First-principles data

optB88-vdW//r2SCAN+rVV10 gives the reaction HfCp(OMe)3 → Hf(C5H5)(OMe)2* + OMe* (HfCp(OMe)3 = (cyclopentadienyl)trimethoxohafnium) on bare Ru(0001) (1.01 nm² cell) (remark: not checked against measurements) a reaction energy (from the separated reactants to the adsorbed products, with the surface annealed) of -2.30 eV.
optB88-vdW//r2SCAN+rVV10 predicts that the reaction Mo(NtBu)2(NMe2)2 → Mo(NtBu)2(NMe2)* + NMe2* (Mo(NtBu)2(NMe2)2 = bis(tert-butylimido)bis(dimethylamido)molybdenum) on bare Mo(110) (1.54 nm² cell) (remark: not checked against measurements) has a reaction energy (from the separated reactants to the adsorbed products, with the surface annealed) of -5.24 eV.